Simulation summary

According to r²SCAN+rVV10, an O atom (bonded to C) of intact adsorbed CO on F/a-HfO2 at 6.7 F atoms nm⁻² (coverage 0.84 × 10¹⁴ cm⁻²) (remark: one small patch, and a learned potential made the glass; the surface is metastable, as it has a lower form) has a bond distance R(O–C) of 1.12 Å and a height above the topmost non-hydrogen atom of the adsorbate-free surface of 0.9 Å.
At the DD-PBE0 on HSE06 geometries level, C on O's site next to Li on Ga's site in beta-Ga2O3 in C2/m (charge +1, spin 1/2, on the Ga site with 6 O at a mean 2.00 Å and the O site with 4 Ga at a mean 2.01 Å, about Cs symmetry, nucleus: O with 3 Ga at 1.83 to 1.88 Å, 2.62 Å from the atom with the most spin) (remark: this charge is never the stable one) shows an isotropic hyperfine interaction with the oxygen-17 nucleus of -29.7 MHz, an anisotropic ¹⁷O hyperfine coupling constant b (A∥ = a + 2b) of -6.13 MHz, a CQ(¹⁷O) of 5.37 MHz and a Voronoi spin population of the atom of 0.035 electrons.
According to GGA-PBEsol, non-polar orthorhombic (Pbcn) Hf0.5Zr0.5O2 with Sn on 6.25% of the cation sites (clamped to the polar phase's (001) plane at 0% biaxial strain, in its own lowest orientation, one quasi-random Hf15Zr15Sn2O64 cell) (remark: not checked against measurements) has a smallest of the three pseudocubic lattice parameters of 5.033 Å, an intermediate axis length of the pseudocubic unit cell of 5.248 Å and a largest pseudocubic lattice parameter of 5.606 Å.
At the r²SCAN level, an O atom (bonded to 3 Ga; to 2 Ga and 1 Zn without the defect; 2.49 Å from the defect) at an O vacancy holding one H (charge +1; as H on metal; the missing O was bonded to 3 Ga; nearest metals Ga at 1.7 Å, Ga at 2.7 Å, Ga at 2.8 Å, Ga at 3.1 Å and Ga at 3.4 Å) in amorphous Ga-Zn-O with Ga:Zn = 5:1 (remark: not checked against measurements; a learned potential made the glass; without the cell's charged background, about 0.2 eV higher per unit of positive charge; with the core hole its sign may differ) shows an initial-state O 1s core-level shift (CLS) from the mean O binding energy in the defect-free film of 0.03 eV and a change in the atom's initial-state O 1s binding energy on introducing the defect of 0.12 eV.
According to r²SCAN, an In atom (bonded to 6 O; 2.69 Å from the defect) at interstitial H (charge +1; as a hydroxyl; nearest metals Ga at 2.6 Å, In at 2.7 Å, In at 2.8 Å, In at 2.8 Å and Ga at 3.1 Å) in amorphous In-Ga-O with In:Ga = 2:1 (remark: such values missed their lab check, which had only other elements; a learned potential made the glass; the sign means little, as η is near 1) has a C_Q (e²qQ/h) of ¹¹⁵In of -160 MHz and a quadrupole asymmetry parameter η of 0.95.
According to transition-state theory on r²SCAN+rVV10, a single Nb adatom at an A step (with a square microfacet) of Ag(111) (remark: this method missed its lab check on barriers; the adatom is metastable, as it's lower once it enters or rearranges the surface; the prefactor is assumed, and may be tenfold off; only a scale, as the barrier is under 3 kT) has a rate constant k(250 °C) per path for descent of the step by the exchange mechanism of 8.3e+10 s⁻¹ and a rate constant k(400 °C) per path for descent of the step by the exchange mechanism of 1.5e+11 s⁻¹.
According to r²SCAN+rVV10, a lone aluminum adatom at a B step on Al(111) whose edge has bismuth in every second site (remark: this method missed its lab check on barriers; it may sink or react before it hops; the added element's arrangement is assumed) has an Ea for hopping on the upper terrace of 0.145 eV.
According to RPBE on rescaled r²SCAN geometries, migration of the S interstitial in WC (tungsten carbide) in P-6m2 (resting state: S_C + kicked-out C) (remark: not checked against measurements; the small cell strains the saddle, raising its energy; a lower path may have been missed) has an Em in the (001) plane (w/o ZPE) of 4.02 eV and an energy barrier to diffusion parallel to the (001) plane with zero-point vibrational energy from r2SCAN of 4.00 eV.
At the r²SCAN level, ZrO2 in P21/c (baddeleyite structure, axes a < b < c, β = 99°, in tension along [100], other stresses relaxed) (remark: not checked against measurements; the functionals may not fail in the same way; the crystal gives way abruptly) shows a nominal tensile strain at the stress maximum of 12.2 %.
According to HSE06 (partly with r²SCAN force constants) + T-matrix and Boltzmann transport, a substitutional Mn impurity at the Ga site in wurtzite gallium(III) nitride in P6_3mc (1 × 10^20 defects per cm^3, each with charge +2 and 2 unpaired electrons, no scattering by free carriers, mean over crystal directions) (remark: the same calculation in r2SCAN missed its lab check on dopants that give free carriers; the defect's scattering is probably a little low; leaves out scattering by the defect's spin or reorientation; the change in the bonds probably reaches beyond the atoms calculated; from a small supercell, whose images affect the defect strongly) has a phonon thermal conductivity at 300 K with defect-induced force-constant changes but no mass difference of 161 W/mK.
At the DD-r²SCAN level, a substitutional Be impurity at the Ga site complexed with a substitutional Te impurity at the Sb site in gallium antimonide-I (ground-state structure at each charge state q) (remark: not checked against measurements) shows a one third of the trace of the isotropic elastic dipole tensor, Tr(P)/3, in the 0 charge state (positive if the defect expands the lattice) of -3.9 eV.
According to G₀W₀@r²SCAN + r²SCAN relaxation energies, a substitutional Sn impurity at the S site in zinc-blende ZnS in F-43m (remark: the host's gap may be too narrow; not converged with the cell's size; not checked against measurements) has a transition level ε(-/2-) measured from the VBM of 3.34 eV.